Computed values

With PBEsol ΔSCF on r2SCAN+rVV10 geometries, we obtain for a C atom (in C6H18HfN3O3; bonded to 3 H and N; one of 5 alike) of the adsorbed product of the step O-Hf(NMe2)3* + O3 → O-Hf(NMe2)2(NMeCH2-OOOH)* (earlier: Hf(NMe2)4 binds at O-H and loses NMe2 as HNMe2) on hydroxylated monoclinic HfO₂(1̄11) surface (2.3 terminal OH/nm², 2.3 bridging OH/nm²) (coverage 0.76 × 10¹⁴ cm⁻²) (remark: not checked against measurements; the product may have lower forms) a C 1s binding energy shift relative to C bonded to 3 H and one N in gas-phase TDMAH of -0.81 eV.
With r2SCAN ΔSCF on r2SCAN+rVV10 geometries, we obtain for a C atom (in C6H18N3Zr; bonded to 3 H and N; one of 6 alike) of the adsorbed product of the step O-H* + Zr(NMe2)4 → O-Zr(NMe2)3* + HNMe2 on hydroxylated α-Al₂O₃(0001) (15.3 bridging OH/nm²) (coverage 0.73 × 10¹⁴ cm⁻²) (remark: not checked against measurements; the product may have lower forms) a C 1s XPS chemical shift referenced to carbon bonded to 3 H and N in gaseous tetrakis(dimethylamido)zirconium(IV) of -1.58 eV, a C 1s initial-state CLS (vs. C bonded to 3 H and N in gas-phase TDMAZr) of -0.79 eV and a final-state (screening) part of the C 1s shift (relative to C bonded to 3 H and N in gaseous Zr(NMe2)4) of -0.79 eV.
With RPBE ΔSCF on r2SCAN+rVV10 geometries, we obtain for a C atom (bonded to 3 H and C; one of 3 alike) of intact adsorbed GaEt3 on Ru(0001), with a quarter layer of O in hcp hollows (2×2) (coverage 0.99 per nm²) (remark: not checked against measurements; at best metastable, as a reacted form is lower) a C 1s CLS (reference: C bonded to 3 H and C in gas-phase Et3Ga, work function φ of the adsorbate-free surface added) of -1.30 eV.
With HSE06 ΔSCF on r2SCAN+rVV10 geometries, we obtain for a C atom (in a molecule with no bond to the surface; bonded to 3 H and C) of intact adsorbed EtI on amorphous SiO2 with 4.1 OH per nm² (coverage 0.69 per nm²) (remark: not checked against measurements; one small patch, and a learned potential made the glass; the surface is metastable, as it has a lower form) a core-level C 1s binding-energy shift (relative to C bonded to 3 H and C in gaseous EtI) of -0.88 eV.
With PBEsol ΔSCF on r2SCAN+rVV10 geometries, we obtain for a C atom (in C2H6N; bonded to 3 H and N; one of 2 alike) of the adsorbed product of the step Si-H* + HfCp(NMe2)3 → Si-NMe2* + HfH(C5H5)(NMe2)2 on Si(100)-(2×1) with two H atoms per dimer, one at each end (coverage 0.85 × 10¹⁴ cm⁻²) (remark: not checked against measurements; the product may have lower forms) a carbon 1s binding energy relative to that of C bonded to 3 H and one N in cyclopentadienyl tris(dimethylamino)hafnium vapour of -0.66 eV.
With PBEsol ΔSCF on r2SCAN+rVV10 geometries, we obtain for a C atom (in CH3In; bonded to 3 H and In) of reacted InMe3 (split into CH3In (on Mo) and 2 × CH3 (on Mo)) on uncovered (110) face of molybdenum (coverage 0.89 × 10¹⁴ cm⁻²) (remark: not checked against measurements; other products may be lower; a charge-transfer final state, so the main line may lie higher) a shift in carbon 1s binding energy from that of carbon bonded to 3 H and In in trimethylindium vapour, on adding the work function of the surface without the adsorbate of -1.07 eV.
With r2SCAN ΔSCF on HSE06 geometries, we obtain for a C atom (bonded to 4 Si at 1.89 to 1.94 Å; 1.9 Å from the defect's centre; 1.3 Å into the 4H-SiC from the interface at the Si face (0001) of 4H-SiC) at a Si dangling bond (backed by three C) (charge 0; spin moment 1 μB; 0.8 Å into the 4H-SiC from the interface at the Si face (0001) of 4H-SiC) in a stack of SiO2 on the polar faces of 4H-SiC (model 2) (remark: atoms' shifts narrowly missed their lab check; one small model of the interface; the mean of any spin-split line) a C 1s core-level shift relative to the same atom in the defect-free structure of 0.06 eV.
Calculations on a C atom (bonded to 3 C, and to Ti of the surface) of intact adsorbed benzaldehyde on clean TiN(100) slab (coverage 0.86 × 10¹⁴ cm⁻²) with PBEsol ΔSCF on r2SCAN+rVV10 geometries (remark: not checked against measurements) yield a core-level C 1s binding-energy shift (relative to C bonded to 3 C in gaseous benzaldehyde, after adding the adsorbate-free surface's work function) of -2.89 eV.